hybrid DFT (HSE06) predicts that N on O's site in amorphous InGaZnO4 (at an O site originally bonded to Ga at 1.82 Å, In at 2.10 Å, In at 2.11 Å, Fermi level at the conduction band minimum, against ½N2 and ½O2) (remark: a learned potential made the glass; not checked against measurements, and a related check on crystals missed; one site in one model) has a formation energy in charge state +1 of 5.84 eV and a formation energy in charge state -1 of 4.33 eV.
HSE06 ΔSCF on r2SCAN+rVV10 geometries gives an Al atom (bonded to F and 2 C, and to O of the surface) of intact adsorbed AlMe2F on α-cristobalite SiO2(101) with 4.9 Q³ silanols/nm² (adsorbate coverage of 0.61 per nm²) (remark: its lab check passed, but had no case like this; its calibration, in a metal, may not carry over) an Al 2p3/2 binding energy (referenced to the vacuum level of the adsorbate-free surface, calibrated to one measured line) of 79.28 eV.
hybrid DFT (HSE06) gives Ge on Zn's site in zinc-blende ZnS (F-43m) (in its lowest form at each charge) (remark: not checked against measurements) a principal value of the isotropic elastic dipole tensor, P, for q = +1 and E_F = E_VBM (positive = expansive) of 4.7 eV.
DFT-PBEsol gives the band of the antisymmetric Hf-O stretch of OH bonded to two Hf (mixed with the skeletal bend at Hf bonded to N and six O; 4 modes per cell) on aminated monoclinic HfO2(001), with 3.8 bridging NH2 and 3.8 bridging OH per nm² (1.1 nm² supercell) an average bond length for the stretching mode of 2.147 Å.
HSE06 + Boltzmann transport with a constant mean free path predicts that NiRhP (P-62m) (r2SCAN structure) (remark: the same calculation in r2SCAN missed its lab check; the mean Hall coefficient's sign depends on the scattering that is assumed) has an initial slope dρ_H/dB of the ordinary Hall resistivity for B ∥ a at 295 K (negative if electron-like) of 6.41 ×10⁻¹⁰ m³/C, a R_H (ordinary, B → 0, B ∥ c, T = 295 K, negative if electron-like) of 0.066 ×10⁻¹⁰ m³/C and a low-field ordinary Hall constant at 295 K, averaged over field directions (positive if hole-like) of 4.30 ×10⁻¹⁰ m³/C.
r2SCAN + Boltzmann transport with electron-phonon scattering gives ScRh3 (No. 221) (remark: this method missed its lab check) a resistivity due to electron-phonon scattering at 295 K of 14.1 μΩ-cm and an electron mean free path at 295 K, ρλ/ρ_ph of 5.29 nm.
DFT (LDA) predicts that rutile-phase TiO2 containing 1 Be in place of Ti and 2 F in place of O per 8 formula units (energetically most favorable arrangement found, stress-free monoclinic cell (Cm), referred to ideal rutile axes with a ≤ b) (remark: not checked against measurements; undoped rutile TiO2 comes out much too soft; includes local shifts around the defects) has an average Ti polar off-centering along a of 0.031 Å, an average b-axis polar displacement of titanium atoms of 0.001 Å and an average Ti polar off-centering along c of 0.000 Å.
r2SCAN+SOC predicts that stage-1 LiC6 (remark: not checked against measurements) has a ρλ along the a axis at constant λ of 9.39 ×10⁻¹⁶ Ω m², a product of bulk resistivity and electron mean free path for current along c, with constant mean free path of 40.5 ×10⁻¹⁶ Ω m² and an orientation-averaged ρ₀λ figure of merit in the constant-mean-free-path approximation of 12.6 ×10⁻¹⁶ Ω m².
CCSD(T)//ωB97X-D3(BJ) gives electron-attachment-induced dissociation of gaseous AlH2(AsH3) into H and isomerized AlH(AsH3)⁻ (remark: not checked against measurements) a thermochemical threshold E_th(0 K) of 0.11 eV.
DFT (r2SCAN) predicts that an unsupported 1.24-nm-thick nanosheet with (111) faces, made of copper (No. 225) (6 atomic layers thick, top surface covered by an ordered nitrogen overlayer at 9 atoms nm⁻², T = 300 K, current ∥ [1-21]) (remark: not checked against measurements; the adsorbed layer is unstable against desorbing as molecules) has a Sharvin conductance per unit width of 13.9 G₀/nm, an area-normalized ballistic conductance of 0.872 ×10¹⁵ S/m², a Sharvin conductance per unit area relative to the bulk value of 0.773, a fraction of bulk conductivity at the same constant scattering time of 0.486 and a ballistic conductance relative to the clean film along the same crystal direction of 0.773.
r2SCAN+SOC + Boltzmann transport with a constant mean free path predicts that CsCl-type LuIr (structure optimized with r2SCAN) (remark: not checked against measurements) has a three-axis average of the transverse orbital MR at a field-mean free path product of 100 T nm of 4.8 %, a three-axis average of the transverse orbital MR at a field-mean free path product of 1000 T nm of 97 %, an orbital Δρ_∥/ρ_0 averaged over three axes at Bℓ = 100 T·nm of 0.34 % and an orbital Δρ_∥/ρ_0 averaged over three axes at Bℓ = 1000 T·nm of 2.4 %.
r2SCAN+rVV10 predicts that the reaction SiH3Cl(g) → SiH3* + Cl* (dissociative adsorption; SiH3 goes to the Si rest atom and Cl to the Si adatom) at an adatom and the nearest rest atom (bare Si and bare Si) on clean Si(111)-2×2 with adatoms (1.54 nm² surface cell) (remark: its k-points omit Γ, so the gap may be too wide) has a computed E_gap (thin slab, incl. surface states, before reaction) of 0.78 eV, a computed HOMO–LUMO gap of the thin slab at the TS (including surface states) of 0.78 eV and a computed final-state thin-slab band gap (products adsorbed, surface states included) of 0.70 eV.
detailed balance with unit sticking on RPBE//rev-vdW-DF2 predicts that a HCN surface species on C54-TiSi2(131) with Si and Ti in the outermost layer (axis lengths a < b < c) (remark: the same calculation in rev-vdW-DF2 missed its lab check on binding energies; the surface itself rearranges) has a log10(k_des/s⁻¹) at 200 °C of 3.7, a log10(k_des/s⁻¹) at 300 °C of 6.0 and a log10(k_des/s⁻¹) at 400 °C of 7.6.
rev-vdW-DF2//r2SCAN+rVV10 gives the reaction Al(C2H5)2* + F* + C2H6(g) → Al(C2H5)3* + HF(g) at a top Al atom (originally bonded to 5 F) on α-AlF3(01-12), 5c site (surface unit cell of 1.92 nm²) (remark: not checked against measurements; a state may be metastable) a ΔE_rxn for the ligand-uptake step of 2.38 eV.
ωB97X-D3(BJ) gives the first-order saddle point on the gas-phase potential energy surface for HCl + Si(NH2)(OSiH3)3 → NH3 + SiCl(OSiH3)3 (singlet path; second reactant: a molecular model of an amino group on oxide; surface modeled: silicon oxynitride) an imaginary-mode wavenumber (magnitude) of 119 cm^-1 and a sum of Hirshfeld atomic charges Σq over the fragment from reactant 1 of -0.18 e.
LAK on r2SCAN geometries predicts that an In atom (bonded to 6 O at 2.13 to 2.30 Å) in a-In–Ga–Zn–O with cation ratio In:Ga:Zn = 4:1:1 (defect-free quenched configuration #2) (remark: such values missed their lab check, which had only other elements; a learned potential made the glass) has a ¹¹⁵In C_Q of 158 MHz.